Calculated properties

DFT-PBEsol run on tetragonal Mg4ZnS5 in No. 119 finished: volume = 21.9 Å³ per atom